crystal, symmetry, system, functional, result, observed
Zn3SSeTe, Imm2, -, sX-LDA, calculated direct band gap 1.847 eV, -
Ga3AlAs2Sb2, Pmm2, -, HSE06 hybrid DFT, calculated direct band gap 0.888 eV, -
Sr2Al2O5, C2/m, -, HSE06 hybrid DFT, calculated direct band gap 5.694 eV, -
3R-tungsten disulfide, -, shear strain of +3.6% between the [11-20] and [1-100] directions, mTASK, calculated direct band gap 2.143 eV, "unstrained WS2 (3R, R3m): smallest direct gap 2.06 eV (77 K, A exciton transition energy, exciton binding not added)"
HfRb2Br4I2, C2/m, uniaxially strained by +1.2% along [010], HISS, calculated direct band gap 4.304 eV, -
BaGeP2, I-42d, -, optB88-vdW, calculated direct band gap 0.892 eV, -
PtSr2H4, I4/mmm, -, N12-SX, calculated direct band gap 1.667 eV; orientationally averaged effective hole mass (harmonic average) 0.434 m_e, -
Si2Br, R-3m, constrained to the Si2Cl lattice, HSE06 hybrid DFT, calculated direct band gap 2.309 eV, -